crystal  symmetry  system  functional  remark  result  lab value
Si-III  -  at 2 GPa  GFN1-xTB (tight binding)  without LO-TO splitting  highest Γ-point phonon frequency 415 cm⁻¹  Si (diamond, Fd-3m) at ambient pressure: highest zone-centre phonon 520.2 cm⁻¹ (single crystal, 298 K, Raman scattering)
rhombohedral AlFBrI  R3m, no. 160  same cell size and shape as ScFBrI  r2SCAN+D3(BJ)  -  lowest q = 0 optical phonon frequency ν$_{opt}$ (minus sign if imaginary) -222.8 cm⁻¹  -
BaSc2Mg  Fm-3m  -  SCAN  -  average volume per atom 29.1 Å3/atom  -
monoclinic FeAsS  P2$_1$/c, no. 14  at 3 GPa  r2SCAN  -  elastic Debye temperature θ$_D$ 624.9 K  -
orthorhombic GaAl$_3$P$_3$As  Pmm2, no. 25  -  PBEsol  -  formation energy -0.49 eV/atom  -
tetragonal Zr$_2$RhHg  P4/mmm, no. 123  -  PBEsol  -  formation energy -0.49 eV/atom  -
orthorhombic CsHO  Cmc2$_1$, no. 36  -  PBEsol+SOC  -  calculated band gap 3.93 eV  -
triclinic Li$_2$ZnCdIn$_2$Se$_6$  P1, no. 1  -  PBEsol+D3(BJ)  doubtful: it includes the strain energy of another functional's geometry  E$_{mix}$ (ref. LiCdInSe$_3$ and LiZnInSe$_3$, both Cm) 1.000 meV per atom  -
tetragonal TaNbRu  I4mm, no. 107  -  LDA  -  DOS within ~0.2 eV of E$_F$ 0.958 states/eV per atom; Fermi-surface average of v$_F$ 3.800 10⁵ m/s  -
Sr3PCl3  Pm-3m  -  BEEF-vdW  -  second-order elastic constant C$_{44}$ 16.40 GPa; Poisson's ratio (Voigt–Reuss–Hill average) 0.226; longitudinal sound velocity v$_l$ (polycrystalline) 4.586 km/s; polycrystalline transverse sound velocity 2.729 km/s; elastic Debye temperature θ$_D$ 282.7 K  -
K3RbGe2As4  Cm  -1% uniaxial strain along [100]  PBEsol  -  lowest q = 0 optical phonon frequency ν$_{opt}$ (minus sign if imaginary) 55.94 cm⁻¹  -
trigonal Ca$_3$S$_2$Te  P$\bar{3}$m1, no. 164  -  r2SCAN  -  formation energy -2.23 eV/atom  -